First-principles data

Calculations on the overall ALD reaction Mo(PF$_{3}$)$_{6}$(g) + 12 NH$_{3}$(g) → Mo(s) + 6 N$_{2}$(g) + 6 PH$_{3}$(g) + 18 HF(g) with r²SCAN+rVV10//rev-vdW-DF2 (remark: this method missed its lab check, putting depositions too far uphill) yield an electronic energy of reaction of 24.68 eV, a thermodynamic driving force as ΔG of reaction at 200 °C, each gas at 1 bar of 10.09 eV, a thermodynamic driving force as ΔG of reaction at 300 °C, each gas at 1 bar of 7.58 eV and a thermodynamic driving force as ΔG of reaction at 400 °C, each gas at 1 bar of 5.06 eV.
With optB88-vdW//rev-vdW-DF2, we obtain for the reaction 1/2 [IrCl3]2(g) + 3/2 SiH(CH3)3(g) → Ir(s) + 3/2 SiCl(CH3)3(g) + 3/2 HCl(g) (remark: this method missed its lab check, putting depositions too far uphill) an electronic energy of reaction of -3.27 eV, a thermodynamic driving force as ΔG of reaction at 200 °C, each gas at 1 bar of -3.86 eV, a thermodynamic driving force as ΔG of reaction at 300 °C, each gas at 1 bar of -3.97 eV and a thermodynamic driving force as ΔG of reaction at 400 °C, each gas at 1 bar of -4.09 eV.
Calculations on the reaction Ru(PhEt)(chd)(g) + 14 HCOOH(g) → Ru(s) + 28 CO(g) + 23 H2(g) (PhEt: ethylbenzene, chd: 1,3-cyclohexadiene) with optB88-vdW//rev-vdW-DF2 (remark: this method missed its lab check, putting depositions too far uphill) yield an electronic energy of reaction of 32.20 eV, a thermodynamic driving force as ΔG of reaction at 200 °C, each gas at 1 bar of 2.19 eV, a thermodynamic driving force as ΔG of reaction at 300 °C, each gas at 1 bar of -2.81 eV and a thermodynamic driving force as ΔG of reaction at 400 °C, each gas at 1 bar of -7.84 eV.
With RPBE//rev-vdW-DF2, we obtain for the reaction RhF6(g) + 3/2 CH3OH(g) → Rh(s) + 3/2 CO(g) + 6 HF(g) (remark: this method missed its lab check, putting depositions too far uphill) an electronic energy of reaction of -5.21 eV, a thermodynamic driving force as ΔG of reaction at 200 °C, each gas at 1 bar of -8.84 eV, a thermodynamic driving force as ΔG of reaction at 300 °C, each gas at 1 bar of -9.54 eV and a thermodynamic driving force as ΔG of reaction at 400 °C, each gas at 1 bar of -10.24 eV.